DFT results

formula  space group  case  method  remark  result
zincblende boron monophosphide  #216  Cr interstitial  DFT-r2SCAN  -  chromium Bader net charge at a total defect charge of +2 0.91 e; chromium Bader net charge at a total defect charge of +1 0.79 e; chromium Bader net charge at a total defect charge of 0 0.67 e
tetragonal ordered Ge0.25Si0.75  #115  Cr replacing Si, at the 2g position of the ordered alloy, a site surrounded by 2 Si and 2 Ge atoms at 2.38 Å on average  DFT-r2SCAN  may be far off, from a poor partition  chromium Bader net charge at a total defect charge of 0 0.69 e; chromium Bader net charge at a total defect charge of -1 0.70 e
o-hafnium(IV) oxide  #29  Cr replacing Hf  DFT-r2SCAN  -  chromium Bader net charge at a total defect charge of +2 2.28 e; chromium Bader net charge at a total defect charge of +1 2.19 e; chromium Bader net charge at a total defect charge of 0 2.07 e; chromium Bader net charge at a total defect charge of -1 1.88 e; chromium Bader net charge at a total defect charge of -2 1.50 e; chromium Bader net charge at a total defect charge of -4 0.86 e
indium mononitride  -  Cr interstitial  DFT-r2SCAN  -  chromium Bader net charge at a total defect charge of +3 1.32 e
baddeleyite (zirconium(IV) oxide)  -  Cr replacing Zr  DFT-r2SCAN  -  chromium Bader net charge at a total defect charge of +2 2.28 e; chromium Bader net charge at a total defect charge of +1 2.18 e; chromium Bader net charge at a total defect charge of 0 2.06 e; chromium Bader net charge at a total defect charge of -1 1.88 e; chromium Bader net charge at a total defect charge of -2 1.49 e
3R-MoS2  R3m  interstitial Cr  r²SCAN+rVV10  -  chromium Bader net charge at a total defect charge of +2 1.30 e; chromium Bader net charge at a total defect charge of +1 1.17 e; chromium Bader net charge at a total defect charge of 0 1.15 e
monoclinic tetraboron carbide  #8  Cr interstitial  DFT-r2SCAN  -  chromium Bader net charge at a total defect charge of +3 1.21 e; chromium Bader net charge at a total defect charge of +2 1.12 e; chromium Bader net charge at a total defect charge of 0 0.86 e; chromium Bader net charge at a total defect charge of -2 0.75 e
free-standing 2H-MoSe2 monolayer with Cr at the Se site  -  -  DFT-HSE06  such sites, shapes and spins missed their lab check  Cr Bader charge, charge state -1 0.61 e